Simulation summary

We ran r2SCAN on an O atom (bonded to 1 Ga and 3 Zn; 3.43 Å from the defect) at an O vacancy holding one H (charge +1; as H on metal; the missing O was bonded to 2 Ga and 1 Zn; nearest metals Ga at 2.1 Å, Zn at 2.3 Å, Ga at 2.4 Å, Ga at 3.0 Å and Zn at 3.2 Å) in amorphous Ga-Zn oxide (Ga:Zn = 1:2) (remark: such values missed their lab check; a learned potential made the glass; includes a lasting rearrangement of the glass) and found that its ¹⁷O C_Q is 3.53 MHz and its ηQ is 0.57.
We ran r²SCAN on r²SCAN+rVV10 geometries on a surface Cu atom (bonded to 9 Cu, and to Si of the adsorbate; level with the adsorbate-free surface's top heavy atom; one of 2 alike) beside reacted SiH3(OH) (split into H3OSi (on Cu) and H (on Cu)) on uncovered (111) face of copper (surface coverage 1.14 nm⁻²) (remark: other products may be lower) and found that its initial-state Bader charge of Cu (no core hole) is -0.05 e, its Cu Bader charge (core-hole state, incl. hole charge) is 0.45 e and its spread of the Cu 2p3/2 initial-state shifts across like atoms (highest minus lowest) is 0.06 eV.
When a hydroxyl's O at interstitial H (charge +1) in amorphous indium gallium oxide with an atomic In:Ga ratio of 1:2 is calculated with LAK ΔSCF on r²SCAN geometries (remark: a learned potential made the glass; without the cell's charged background, about 0.2 eV higher per unit of positive charge; some sites aren't minima in HSE06; some sites include a lasting rearrangement of the glass), the O 1s core-level binding energy shift relative to the O average in the defect-free film, averaged over the 4 sites bonded to 1 In and 2 Ga is 1.48 eV.
We ran HSE06-D3(BJ)//r²SCAN+rVV10 on the ligand transfer F* + Sn(acac)2 → acac* + SnF(acac), which hands acac to a top Sc atom (originally bonded to 5 F) on ScF3(100) at its fivefold site (1.62 nm² cell) (remark: r2SCAN+rVV10 missed its lab check on barriers; a higher saddle may lie on the way; a lower path may exist; the saddle covers only a later part of the step; the saddle covers only part of the step) and found that its ETS − E_products(ads) is 0.32 eV.
When a cadmium-for-aluminum substitution (Cd_Al) in alpha-alumina (No. 167) (charge 0, spin 1/2, about C1 symmetry, nucleus: O with 3 Al at 1.81 to 1.93 Å and 1 Cd at 2.06 Å, 2.99 Å from the atom with the most spin) is calculated with DD-PBE0 on HSE06 geometries, the a_iso(¹⁷O) is -4.72 MHz, the ¹⁷O dipolar hyperfine coupling T (A∥ = a_iso + 2T) is -9.49 MHz, the ¹⁷O quadrupole coupling constant is 2.15 MHz and the spin density integrated over the atom's Voronoi cell is 0.050 electrons.
We ran r²SCAN+rVV10 on a free-standing (011) slab of polar orthorhombic (Pca21) Hf0.5Zr0.5O2 with 6 cation layers (Ps along c, interleaved Hf and Zr atomic layers, each surface carrying 3 H2O and the positive one donating 1 H⁺ to the negative one, counts per 37 Å² cell) (remark: not checked against measurements; the bare film is only metastable; some molecules are loosely bound and turn easily; sensitive to the arrangement of H) and found that its change in ionization potential relative to the bare film (from the bulk VBM, averaged over both surfaces) is -0.30 eV.
We ran r²SCAN ΔSCF on an O atom (bonded to 1 Al at 1.84 Å and 2 Hf at 2.07 to 2.19 Å; bonded to the added Al; 2.2 Å into the monoclinic HfO2(010) from the electrode's outer plane) at Al on Ti's site (0.4 Å outside the electrode's outer plane) in a stack of monoclinic HfO2(010) between TiN(001) electrodes (remark: atoms' shifts narrowly missed their lab check; one small model of the interface; the stack has a lower, rebuilt form) and found that its ΔEB(O 1s) relative to the same atom in the defect-free system is 0.39 eV.
We ran RPBE//rev-vdW-DF2 on SiBr2CH3* dissociation to SiBrCH3* + Br* at the (110) surface of molybdenum (remark: not checked against measurements) and found that its reaction energy relative to isolated adsorbed species, without coadsorbate interactions is -2.08 eV.